DFT results

Q: What does r2SCAN give for a substitutional Si impurity at the As site (site 2 of 3) in Ca2Be4As3P [P1, #1] (1 out of 15) (remark: doubtful)?
A: The substitution energy E_sub is 2.26 eV.

Task: estimate the LDA result for a (110)-oriented PdAu surface [Pm-3m, #221] (6.8 Å thick).
Answer: E_vac − E_F 5.56 eV

Task: estimate the PBE0@PBE result for a sheet of InSe [R3m] (1 layer).
Answer: ionization potential (IP) 6.83 eV

Task: estimate the PBEsol result for Zn2SeTe [P3m1].
Answer: calculated bandgap energy 0.47 eV
In the lab, ZnSe0.5Te0.5 (alloy, F-43m) shows a band gap of 2.12 eV.

Q: What does PBEsol give for a neutral F vacancy (10-fold site) in CaSrF4 [R-3m] (24-atom cell, from the pure elements)?
A: The defect formation energy is 6.55 eV.

Q: What does PBE give for a neutral vacancy on the Al sublattice (site 1 of 4) in Al4N2SbP [Pm, #6] (32-atom host supercell, chemical potentials taken from the elemental phases)?
A: The defect formation energy is 0.71 eV.

Q: What does r2SCAN give for a neutral vacancy on the Si sublattice (next to 1 Co, 1 Ir, 2 Ni and 6 Si) in IrCoNiSi6 [Imm2, #44] (36 atoms/cell)?
A: The DOS near E_F (about ±0.4 eV) is 0.289 states/eV per atom.

Task: estimate the PBEsol result for YAlO3 [R32, #155].
Answer: elastic modulus C13 122.7 GPa, elastic modulus C33 229.9 GPa, elastic modulus C44 75.81 GPa and polycrystalline Poisson's ratio ν (Hill average) 0.312

Task: estimate the r²SCAN+D3(BJ) result for O on a lattice site in a sheet of C (1 out of 32).
Answer: ionization potential (IP) 4.05 eV

Task: estimate the PBEsol result for V substituting for Mo in a sheet of MoSe2 (8.33% V).
Answer: thickness between the outermost atoms 3.336 Å, doped-site bond distance d_avg, averaged over the 6 nearest neighbours 2.465 Å and relative change in area per atom -0.164 %

Task: estimate the SCAN result for a 2D form of SnGeNBr.
Answer: ionization potential (IP) 5.55 eV

Task: estimate the PET-OMat-S (machine-learned potential) result for Zr6GaTe2 [P-62m, #189].
Answer: bulk elastic modulus 108 GPa